First-principles data

r2SCAN predicts that Hf₆Ga₂O [Fm3̄m, No. 225] has a total magnetic moment per atom of 0.00 μB per atom.

r2SCAN predicts that Y2PtB3C3Bi [R3] has a total magnetic moment per atom of 0.00 μB per atom.

r²SCAN+rVV10 predicts that K5InSe4 [P21/m] has a total magnetic moment per atom of 0.00 μB per atom.

r²SCAN+rVV10 predicts that delafossite CuTaN₂ has a total magnetic moment per atom of 0.00 μB per atom.

r2SCAN gives Bi₈SiF₆ [P1, No. 1] a total magnetic moment per atom of 0.00 μB per atom.

r2SCAN predicts that BeP₂N₄ [P2₁/m, No. 11] has a total magnetic moment per atom of 0.00 μB per atom.

r2SCAN predicts that BaSrY2Al2Ti2O12 [Cm] has a total magnetic moment per atom of 0.00 μB per atom.

r2SCAN gives Li₂Ti₂O₃ [R3̄m, No. 166] a total magnetic moment per atom of 0.00 μB per atom.

r2SCAN predicts that Li₆₃Al₈N₈ [P3m1, No. 156] has a total magnetic moment per atom of 0.00 μB per atom.

r²SCAN+U predicts that TlCrV₃O₈ [Cm, No. 8] (remark: the magnetic order is undecided) has a total magnetic moment per atom of 0.46 μB per atom.

r²SCAN+rVV10 predicts that L12 La₃In (remark: the magnetic order is undecided) has a total magnetic moment per atom of 0.17 μB per atom.

r2SCAN gives Ba8Al16O31 [P312] a total magnetic moment per atom of 0.00 μB per atom.

r²SCAN+rVV10 predicts that In₂BrCl₂ [P4/mmm, No. 123] has a total magnetic moment per atom of 0.00 μB per atom.

rev-vdW-DF2 gives HfCl2 [P63/mmc] a total magnetic moment per atom of 0.00 μB per atom.

r2SCAN predicts that GaAl₄ [P3̄m1, No. 164] has a total magnetic moment per atom of 0.00 μB per atom.

HSE06 predicts that K2ZnSiS4 [C2/c] has a total magnetic moment per atom of 0.00 μB per atom.